Simulation summary

1. bare Rh(111) surface, MoCl5 adsorbed on a full inhibitor layer of aniline (bound by aniline → C6H6N* + ½ H2; 3.0 per nm²), less one molecule per cell,, in-plane cell area 0.99 nm²: optB88-vdW//r2SCAN+rVV10 (remark: not checked against measurements; its electronic state is in doubt; r2SCAN+rVV10's magnetism here may be an artefact) molecular adsorption energy (negative if bound) -2.66 eV
2. Cu2O(100) surface with 5.6 bridging OH per nm² (a model of copper's native oxide), on which O-H* + MoOF4 has given O-MoOF3* + HF, carrying that product, H2 adsorbed, in-plane cell area 1.43 nm²: HSE06-D3(BJ)//r2SCAN+rVV10 (remark: not checked against measurements; its electronic state is in doubt; the precursor's own reaction is doubtful) molecular adsorption energy (negative if bound) -0.11 eV
3. bare Cu(111) surface, HfCl4 adsorbed on a full inhibitor layer of 1,2-ethanedithiol (bound by ethanedithiol → C2H5S2* + ½ H2; 6.1 per nm²), in-plane cell area 1.48 nm²: r2SCAN+rVV10 (remark: not checked against measurements) molecular adsorption energy (negative if bound) -0.72 eV
4. bare W(110), (tert-butylimido)tris(dimethylamido)tantalum adsorbed on a full inhibitor layer of aniline (bound by aniline → C6H6N* + ½ H2; 2.7 per nm²), 1.48 nm² cell: rev-vdW-DF2//r2SCAN+rVV10 (remark: not checked against measurements) molecular adsorption energy (negative if bound) -0.84 eV